{"compound": "BiSb", "space_group": "R3m", "method": "r2SCAN+rVV10", "D_calc [g/cm³]": 8.28, "signed distance to the hull of all other phases (positive above) [meV/atom]": -8, "cohesion energy [eV per atom]": 2.69, "DOS(EF) [per eV per atom]": 0.02, "lab value": "BiSb (R-3m): density = 8.392 g/cm³ (284.15 K, specific gravity of Bi-Sb alloy)"}
{"compound": "CNTh", "space_group": "C2/m", "method": "r2SCAN", "B0 [GPa]": 106}